First-principles data

tetragonal AgBa₂NNi [P4/mmm] / DFT-r2SCAN / formation energy from the elements: -0.42 eV/atom
La2Pd3CuAl4 [P-4m2] / DFT-r2SCAN / formation energy from the elements: -0.77 eV/atom
Fe7Ni [Im-3m] / DFT-r2SCAN / formation energy from the elements: -0.04 eV/atom
orthorhombic CoMn₄Ru [Cmmm] / DFT-r2SCAN / formation energy from the elements: -0.10 eV/atom
orthorhombic Mn₃Ti₃V₂ [Immm] / DFT-r2SCAN / formation energy from the elements: -0.10 eV/atom
tetragonal B₂Co₅Mg₂Pt [P4/mbm] / DFT-r2SCAN / formation energy from the elements: -0.11 eV/atom
Γ-Fe₄Zn₉ / DFT-r2SCAN / formation energy from the elements: -0.03 eV/atom
tetragonal Nd₂O₅S₂Zr₂ [I4/mmm] / DFT-r2SCAN / formation energy from the elements: -3.36 eV/atom
orthorhombic K₂PdTe₂ [Immm] / r²SCAN+rVV10 / formation energy from the elements: -0.93 eV/atom
rhombohedral Al₂CGa [R3̄m] / DFT-r2SCAN / formation energy from the elements: -0.02 eV/atom
cubic F₆K₂MnZn [Fm3̄m] / r²SCAN+U / formation energy from the elements: -2.94 eV/atom
rhombohedral F₆O₂Pt [R3̄] / r²SCAN+rVV10 / formation energy from the elements: -1.03 eV/atom
tetragonal Cu₃Hf₂Rh [P4mm] / DFT-r2SCAN / formation energy from the elements: -0.37 eV/atom
VSe4At [C2/c] / r²SCAN+rVV10 / formation energy from the elements: -0.41 eV/atom
monoclinic Cl₆Fe₂KNa [C2/c] / r²SCAN+U+rVV10 / formation energy from the elements: -1.56 eV/atom
triclinic AgCeCl₈Na₂ [P1̄] / r²SCAN+rVV10 / formation energy from the elements: -1.77 eV/atom